Simulation summary

When Ge$_{15}$PoSb$_{32}$Zn$_{16}$ (P$\bar{4}$) is calculated with HSEsol, the density ρ is 5.72 g/cm³ and the energy relative to competing phases is 46 meV atom⁻¹. We ran r²SCAN on Sc2Ga2Al5 (P4/mmm) and found that its density ρ is 3.87 g/cm³, its energy relative to competing phases is 26 meV atom⁻¹, its cohesive energy is 3.94 eV/atom and its D(E$_F$) is 0.34 per eV per atom.